Calculated properties

According to r2SCAN meta-GGA, manganese monotelluride [Cmc2₁] ((100) in-plane biaxial strain of +2.4%) has a magnetic moment per atom of 0.00 μ_B/atom. At the vdW-DF-C09 level, NiSnF₆ [R3̄] (uniaxial strain ∥ [0001]: -3%) (remark: doubtful: it relaxed to a cell whose proportions differ from the given one's by over 8%) shows a magnetic moment per atom of 0.25 μ_B/atom. According to rMS-RPBEl, wolframite-type NiMoO4 [P2/c] (+2.4% uniaxial strain along [100]) (remark: not the ground state) has a magnetic moment per atom of 0.33 μ_B/atom. According to AM05, ZrCoNiSi2 [I-4m2] (+2% uniaxial strain along [001], other dimensions held) has a magnetic moment per atom of 0.00 μ_B/atom. According to HSE06+D3(BJ), CaMnAs [P4/nmm] has a magnetic moment per atom of 1.33 μ_B/atom. At the OFR2 level, V2S3Se [Pm] shows a magnetic moment per atom of 0.34 μ_B/atom. According to r2SCAN meta-GGA, YFe₂GeSi [I4mm] ((001) in-plane biaxial strain of -0.75%) (remark: doubtful: it relaxed to a cell whose proportions differ from the given one's by over 8%) has a magnetic moment per atom of 1.02 μ_B/atom. At the WC level, BaLaV2O5 [P4/mmm] shows a magnetic moment per atom of 0.38 μ_B/atom. According to vdW-DF-C09, copper(II) metasilicate [Pmma] (remark: not the ground state) has a magnetic moment per atom of 0.00 μ_B/atom. At the optB88-vdW+SOC level, Cr2FeAl [Pmmm] (+2.4% biaxial strain in the (001) plane) (remark: doubtful) shows a magnetic moment per atom of 0.25 μ_B/atom. According to PBEsol+SOC, Ti₄Co₃Cu [Pmmm] (shear strain of +4.5% between the [100] and [010] directions) (remark: doubtful: the result may owe much to the strain of another method's geometry) has a magnetic moment per atom of 0.17 μ_B/atom. At the HISS level, Fe₃Pt₆Mn₂Ni [C2/m] (remark: not the ground state; doubtful: the cell isn't fully relaxed) shows a magnetic moment per atom of 1.84 μ_B/atom.